Computed values

PBEsol on rescaled r2SCAN geometries run on Mo3Al (Pm-3n), free-standing 0.64 nm diameter [110] nanowire, 15 atoms per repeat, as Al4Mo11 (remark: not checked against measurements) finished: excess energy over the bulk crystal (0 K, surplus atoms referred to Al metal) = 1.769 eV/atom, excess energy per nominal surface area (0 K, surplus atoms referred to Al metal) = 3.04 J/m²
RPBE on rescaled r2SCAN geometries run on titanium (P6_3/mmc, No. 194), freestanding nanowire (growth direction [10-10], diameter 0.59 nm), 8 atoms in one repeat length (remark: not checked against measurements; partly reconstructed from the ideal cut) finished: excess energy over the bulk crystal (0 K) = 1.363 eV/atom, excess energy per nominal surface area (0 K) = 1.82 J/m²
r2SCAN run on HfSi2 (Cmcm), free-standing 3.89 nm thick (010) film, 26 atomic layers, both faces Si-terminated and cut 2.10 Å above the next Hf layer (remark: not checked against measurements) finished: excess energy over the bulk crystal (0 K, surplus atoms referred to diamond Si) = 0.102 eV/atom, excess energy per nominal surface area (0 K, surplus atoms referred to diamond Si) = 1.96 J/m²
r2SCAN run on NbP (I41md), free-standing 1.75 nm thick (112) film, 16 atomic layers, unlike faces with the top one Nb-terminated (remark: not checked against measurements; magnetic here, unlike the bulk, perhaps spuriously) finished: excess energy over the bulk crystal (0 K) = 0.247 eV/atom, excess energy per nominal surface area (0 K) = 2.16 J/m²
PBEsol on rescaled r2SCAN geometries run on triniobium aluminide (Pm-3n, No. 223), freestanding 1.5 nm thick membrane with (100) surface orientation, made, 11 atomic layers thick, with two Al/Nb-terminated surfaces (remark: not checked against measurements) finished: excess energy over the bulk crystal (0 K, surplus atoms referred to Al metal) = 0.300 eV/atom, excess energy per nominal surface area (0 K, surplus atoms referred to Al metal) = 2.08 J/m²
RPBE on rescaled r2SCAN geometries run on tungsten silicide (I4/mmm, No. 139), freestanding nanowire (growth direction [100], diameter 2.04 nm), 78 atoms per unit cell, composition W26Si52 (remark: not checked against measurements) finished: excess energy over the bulk crystal (0 K) = 0.409 eV/atom, excess energy per nominal surface area (0 K) = 2.44 J/m²
RPBE on rescaled r2SCAN geometries run on ruthenium monosilicide (Pm-3m, No. 221), freestanding nanowire (growth direction [111], diameter 0.87 nm), 24 atoms per unit cell, composition Ru12Si12 (remark: not checked against measurements) finished: excess energy over the bulk crystal (0 K) = 0.676 eV/atom, excess energy per nominal surface area (0 K) = 1.85 J/m²
r2SCAN run on TiAl (P4/mmm), free-standing 1.27 nm thick (110) film, indices of the four-atom cell, 9 atomic layers, both faces Al-terminated (remark: not checked against measurements) finished: excess energy over the bulk crystal (0 K, surplus atoms referred to Al metal) = 0.214 eV/atom, excess energy per nominal surface area (0 K, surplus atoms referred to Al metal) = 1.35 J/m²
RPBE on rescaled r2SCAN geometries run on niobium disilicide (P6_222, No. 180), freestanding nanowire (growth direction [10-10], diameter 0.97 nm), 42 atoms per unit cell, composition Nb14Si28 (remark: not checked against measurements) finished: excess energy over the bulk crystal (0 K) = 0.684 eV/atom, excess energy per nominal surface area (0 K) = 1.79 J/m²
r2SCAN run on Pt2Al3 intermetallic (P-3m1, No. 164), freestanding 2.99 nm thick membrane with (10-10) surface orientation, made, 25-layer slab, Al-terminated on both sides (remark: not checked against measurements) finished: excess energy over the bulk crystal (0 K, surplus atoms referred to Al metal) = 0.091 eV/atom, excess energy per nominal surface area (0 K, surplus atoms referred to Al metal) = 1.37 J/m²